Formula, Space group, Case, Functional, Remark, Result, lab value
AlBr₄Cl₂Lu, No. 5, -, optB88-vdW, -, volume per atom 28 A^3/atom, -
F₂IK, No. 194, -1.5% isotropic strain within the (10-10) plane, r2SCAN, without LO-TO splitting, maximum zone-center phonon frequency (no LO-TO splitting) 472 1/cm, -
BiS₆SbY₂, No. 6, -, LDA, -, me* 0.76 m_0, -
CaH₆IrRb, No. 216, -, MACE-MPA-0 (machine-learned potential), -, compression modulus 41 GPa, -
Ru2AuAl3, P4/mmm, -, PET-OMat-S (machine-learned potential), without LO-TO splitting, maximum zone-center phonon frequency (no LO-TO splitting) 406 1/cm, -
Au₂CuPt₃, No. 164, -0.5% [1-100] uniaxial strain, r2SCAN, -, DOS near EF (about ±0.2 eV) 0.490 states/eV per atom; elastic strain energy 0.259 meV per atom; applied uniaxial stress (σ > 0 for tension) -1.098 GPa, -
CrCu₂S₄, No. 111, -2% isotropic strain within the (001) plane, rVV10, without LO-TO splitting, maximum zone-center phonon frequency (no LO-TO splitting) 460 1/cm, -
C₄HfNbSi₂, No. 156, "ε_biax = -2.25% in the (0001) plane, all other strains zero", PBEsol, without LO-TO splitting, maximum zone-center phonon frequency (no LO-TO splitting) 843 1/cm, -
Mg₂Pb₄Se₅Te, No. 156, -, GW (G0W0@HSE06), -, theoretical direct band gap 2.165 eV, -
CoIr, No. 70, -, r²SCAN+rVV10, -, net magnetization 0.9 μB/atom, -
arsenic(III) selenide (As₂Se₃), No. 62, in the unit cell of As₂S₃, r²SCAN+D3(BJ), -, theoretical E_gap 0.8 eV, "unstrained As2Se3 (amorphous): optical gap = 1.76 eV (300 K, liquid quenched)"
Al₂InNP₂, No. 119, +0.75% [100]/[001] shear strain, PBEsol, -, elastic strain energy 0.159 meV per atom; σ_shear 0.386 GPa, -
Br₄CaInTl, No. 8, -, PBEsol, -, ⟨ε∞⟩ 4.383; polarization-averaged long-wavelength refractive index 2.093, -
Al₂Na₂S₃Te, No. 5, -, PBEsol, doubtful, hole effective mass mh* harmonically averaged over directions 1.464 m_0, -
Ga₃InP₃Sb, No. 38, -, PBEsol, -, volume per atom 23 A^3/atom, -
Ga₂InP₃, No. 119, +1.2% isotropic strain within the (001) plane, HSE06, -, theoretical direct band gap 1.976 eV; elastic strain energy 2.414 meV per atom; ⟨σ∥⟩ (tension positive) 1.474 GPa, -